DFT results

WMo₇Ir₅Pt₃ (Pm, monoclinic) was studied in GGA-PBE, where its calculated band gap equals 0.00 eV. germanium tetrafluoride (GeF₄) (I4/mmm, tetragonal) (under 2 GPa pressure) was studied in PBE+D3(BJ), where its calculated band gap equals 3.53 eV. MgGe₂HfO₅ (P3m1, trigonal) was studied in rSCAN, where its calculated band gap equals 1.24 eV. NaSrP (P-62m, hexagonal) (biaxial ε∥ = +0.5%, (0001) plane) was studied in HSE06@PBE, where its calculated band gap equals 1.93 eV. Within HSE06@PBE, Y3SiF5 (P-62m) is found to have a calculated band gap of 0.75 eV. Heusler MgNi2In (Fm-3m) (-0.75% biaxial strain in the (001) plane) was studied in GGA-PBE, where its calculated band gap equals 0.00 eV. Within LDA (VWN), ordered CdSe₀.₅S₀.₅ (Pmn2₁, orthorhombic) (biaxial ε∥ = +0.5%, (001) plane) is found to have a calculated band gap of 0.40 eV. Within HSE06@PBE, beta-K2CO3 (C2/c) is found to have a calculated band gap of 5.85 eV.